Calculated properties

Formula & Space group & Method & Energy separation between the two highest valence bands [eV] \\
\hline
monoclinic Na$_{3}$Ac$_{2}$BiS$_{6}$ & C2/m & r2SCAN+rVV10 & 0.30 \\
tetragonal Cd$_{3}$GeO$_{5}$ & P4/nmm & DFT-r2SCAN & 0.00 \\
pyrite PtN$_{2}$ & - & DFT-r2SCAN & 0.00 \\
monoclinic K$_{2}$NdTmS$_{4}$ & P2/m & r2SCAN+rVV10 & 0.00 \\